DFT results

We ran DFT-r2SCAN on BaSe3Y2 in P-3m1 (atomic ordering with P-3m1 symmetry) and found that its formation energy is -2.1 eV/atom.
When NiPdSi in P4/nmm is calculated with DFT-r2SCAN, the formation energy is -0.7 eV/atom.
We ran r2SCAN+D3(BJ) on C13H10N4S5 in C2 and found that its formation energy is 0.1 eV/atom.
When CdS3SeZn3 in Cm is calculated with DFT-PBEsol, the formation energy is -0.7 eV/atom.
When Hg4MgSeTe4 in Imm2 is calculated with DFT-HSE06, the formation energy is -0.5 eV/atom.
When BaRh2S6 in P-31m is calculated with DFT-HSE06, the formation energy is -0.6 eV/atom.
When Ga3Rh4Sc in Pmmm is calculated with DFT-PBEsol, the formation energy is -0.8 eV/atom.
When Pt4Cu5Al3 in P3m1 is calculated with SOGGA (remark: doubtful: it includes the strain energy of another functional's geometry), the formation energy is -0.5 eV/atom.
When C2HfTi2 in P3m1 is calculated with LAK (remark: doubtful: it includes the strain energy of another functional's geometry), the formation energy is -0.8 eV/atom.
When Pd4Tl3 in R-3 is calculated with DFT-HSE06, the formation energy is -0.4 eV/atom.
We ran OFR2 on PbSe7TeZn7 in P3m1 (remark: doubtful: it includes the strain energy of another functional's geometry) and found that its formation energy is -0.6 eV/atom.
When La2CdZnSb2O2 in P-4m2 is calculated with BEEF-vdW, the formation energy is -1.8 eV/atom.
When SnMn3STe3 in P3m1 is calculated with DFT-r2SCAN, the formation energy is -0.5 eV/atom.
We ran PET-OMat-S (machine-learned potential) on CuPd2Pt3 in P-3m1 and found that its formation energy is -0.1 eV/atom.
We ran r2SCAN+D3(BJ) on As3O2S3 in I4/mmm and found that its formation energy is -0.4 eV/atom.
When MoS2Te2Ti in P-6m2 is calculated with PET-OMat-S (machine-learned potential) (remark: doubtful: it includes the strain energy of another functional's geometry), the formation energy is -0.7 eV/atom.
When MnSiZn in P4/nmm is calculated with DFT-HSE06 (remark: not the ground state; doubtful: the cell isn't fully relaxed), the formation energy is 0.0 eV/atom.
We ran DFT-PBEsol on Ga2LaLuNi4 in P-6m2 and found that its formation energy is -0.5 eV/atom.
When AlMg4O7Sc in P6_3/mmc is calculated with rSCAN (remark: doubtful: it includes the strain energy of another functional's geometry), the formation energy is -3.2 eV/atom.
When Cl3CsNa2 in P-3m1 is calculated with PET-OMAD-S (machine-learned potential), the formation energy is -1.9 eV/atom.
When EuGe2P2 in R-3m is calculated with rev-vdW-DF2, the formation energy is -0.5 eV/atom.
When Ca2Ir4GaSi3 in P-4m2 is calculated with SevenNet-l3i5 (machine-learned potential), the formation energy is -0.9 eV/atom.
We ran DFT-PBEsol on CoFe3Ir4Sr8 in R3m and found that its formation energy is 0.0 eV/atom.
When Cu4FeS7Si2 in C2 is calculated with DFT (LDA) (remark: not the ground state; doubtful: it includes the strain energy of another functional's geometry), the formation energy is -0.5 eV/atom.